Calculated properties

Calculations on Er on CdZnTe2(001) with r²SCAN yield an interface energy of -1.92 J/m².
With r²SCAN, we obtain for Nb6C5/GaN (10-10) an interface energy of 1.46 J/m².
Calculations on C49-TiSi2/Si (001), with H segregation with r²SCAN yield an interface energy of 1.65 J/m².
With r²SCAN, we obtain for V3Si/Cd2SeTe (001) an interface energy of 0.98 J/m².
Calculations on Nb5Te4/Si (110) with r²SCAN yield an interface energy of 0.78 J/m².
With r²SCAN, we obtain for RuAl/InP (110) an interface energy of 0.85 J/m².
With r²SCAN, we obtain for PtGe2/AlGaN2 (0001) an interface energy of 1.37 J/m².
With r²SCAN, we obtain for Rh2Si/3C-SiC (110) an interface energy of 1.64 J/m².
With r²SCAN, we obtain for PdPb2/H-terminated diamond (001) an interface energy of 0.54 J/m².
With r²SCAN, we obtain for LaCu2/CdZnTe2 (001) an interface energy of -0.98 J/m².
Calculations on Zr5Si3/Si (001), with Au segregation with r²SCAN yield an interface energy of 0.80 J/m².
With r²SCAN, we obtain for NiSb2 on diamond(110) an interface energy of 4.28 J/m².
With r²SCAN, we obtain for MgCu2 on 6H-SiC(0001) an interface energy of 1.60 J/m².
Calculations on RuB2/3C-SiC (110) with r²SCAN yield an interface energy of 2.51 J/m².
With r²SCAN, we obtain for Hf3Ge2/O-terminated diamond (001) an interface energy of -4.69 J/m².
Calculations on Cr3Si/Si (111), with P segregation with r²SCAN yield an interface energy of 1.23 J/m².
With r²SCAN, we obtain for ZrSi2/AlGaN2 (0001) an interface energy of 0.95 J/m².
Calculations on TaB2 on O-terminated diamond(001) with r²SCAN yield an interface energy of -3.59 J/m².
Calculations on Ti2AlN/ZnTe (001) with r²SCAN yield an interface energy of -0.37 J/m².
With r²SCAN, we obtain for VIr3/SiGe (001) an interface energy of 0.45 J/m².
With r²SCAN, we obtain for Ni2Si/GaN (0001) an interface energy of 2.12 J/m².
With r²SCAN, we obtain for MoIr/H-terminated diamond (111) an interface energy of 1.93 J/m².
With r²SCAN, we obtain for Sn/AlSb (001) an interface energy of 0.23 J/m².
Calculations on CuGa2/diamond (110) with r²SCAN yield an interface energy of 3.64 J/m².
With r²SCAN, we obtain for ScAg4/β-Ga2O3 (001) an interface energy of -2.40 J/m².
With r²SCAN, we obtain for WIr/Ge (110) an interface energy of 0.92 J/m².
With r²SCAN, we obtain for YCu2 on Ga2AsSb(001) an interface energy of -0.68 J/m².
Calculations on La3Se4/Si (001) with r²SCAN yield an interface energy of 0.95 J/m².
With r²SCAN, we obtain for Nb3Ir/ZnO (10-10) an interface energy of 0.57 J/m².
Calculations on CoGa on InP(110) with r²SCAN yield an interface energy of 0.95 J/m².
With r²SCAN, we obtain for Mg2Y/GaN (10-10) an interface energy of -1.34 J/m².
Calculations on LaIr2/ZnS (001) with r²SCAN yield an interface energy of -0.65 J/m².